[r2SCAN+rVV10] ordered CdIn1.5Al0.5O4 in R-3m, In-site Ge (Ge_In), sublattice concentration 1/6: substitution energy = 0.8 eV
[DFT (LDA)] Sc2SbTe in P4/mmm, P substituting for Te, 1 in 8 (remark: doubtful: it includes the strain energy of another functional's geometry): substitution energy = -0.8 eV